Calculated properties

Within SG4, C2RhY in C2, no. 5 is found to have an electronic DOS in a window of about ±0.4 eV centered on the Fermi energy of 0.234 states/eV per atom.
Within LDA, AgF4Mg in P2_1/c, no. 14 is found to have an electronic DOS in a window of about ±0.4 eV centered on the Fermi energy of 0.350 states/eV per atom.